When boron replacing carbon complexed with phosphorus replacing silicon in 4H-silicon carbide (P63mc) (4H polytype, charge 0, C3v symmetry, atom: the defect's P, with 3 C and 1 B as neighbours) is calculated with r²SCAN, the highest single-atom vibrational wavenumber with all other atoms frozen is 529 cm-1, the middle principal Einstein frequency of the atom with the rest of the lattice held fixed is 494 cm-1 and the Einstein wavenumber along the softest principal axis (all other atoms fixed) is 493 cm-1.